DFT results

We ran DFT-HSE06 on CuYS2 (001) in P2_12_12_1 (outermost layer S, subsurface YCu, from the bulk band edges) and found that its ionization energy is 6.29 eV.
We ran r2SCAN+rVV10 on stannite HgCu2SiTe4 (110) (outermost layer a half layer of Cu, subsurface Te, from the bulk band edges) and found that its ionization energy is 4.98 eV.
When GaZr2P3O12 (11-20) in R-3c (outermost layer 2 O, subsurface a half layer of O, P, a half layer of O, 2 P, 2 O and 4 O, from the bulk band edges) is calculated with DFT-r2SCAN, the ionization energy is 10.58 eV.
We ran DFT-HSE06 on Mg2MnP2O8 (011) in P2_1/c (outermost layer O, subsurface Mg, O, P and O, from the bulk band edges) and found that its ionization energy is 7.35 eV.